DFT results

When a native carbon interstitial (C_{i}) in diamond (C) (charge -1, spin 1/2, about C2v symmetry, nucleus: C with 3 C at 1.30 to 1.40 Å, part of the defect, 1.3 Å from the atom with the most spin) is calculated with DFT-HSE06, the principal ¹³C hyperfine coupling constant of smallest magnitude is -27.7 MHz, the ¹³C hyperfine principal value A2 (intermediate in magnitude) is -28.8 MHz, the ¹³C hyperfine principal value Azz (largest in magnitude) is -35.6 MHz and the core spin-polarisation contribution to the ¹³C Fermi contact term is 1.35 MHz.
We ran DFT-HSE06 on a substitutional boron impurity at the carbon site (B_{C}) in 4H-SiC (4H polytype, charge 0, spin 1/2, on the quasi-cubic site of C, about C1 symmetry, nucleus: C with 4 Si at 1.89 to 1.91 Å, 3.06 Å from the atom with the most spin, mean of 2 alike) and found that its principal ¹³C hyperfine coupling constant of smallest magnitude is 6.00 MHz, its ¹³C hyperfine principal value A2 (intermediate in magnitude) is 6.13 MHz, its ¹³C hyperfine principal value Azz (largest in magnitude) is 39.0 MHz and its core spin-polarisation contribution to the ¹³C Fermi contact term is -12.3 MHz.
When the carbon-nitrogen pair (C_{O}–N_{O}) in low quartz (SiO2) (charge 0, spin 1/2, about C1 symmetry, nucleus: C with 1 N at 1.45 Å and 2 Si at 1.86 to 1.87 Å, part of the defect and with the most spin) is calculated with DFT-HSE06, the principal ¹³C hyperfine coupling constant of smallest magnitude is 6.55 MHz, the ¹³C hyperfine principal value A2 (intermediate in magnitude) is 8.06 MHz, the ¹³C hyperfine principal value Azz (largest in magnitude) is 192 MHz and the core spin-polarisation contribution to the ¹³C Fermi contact term is -71.3 MHz.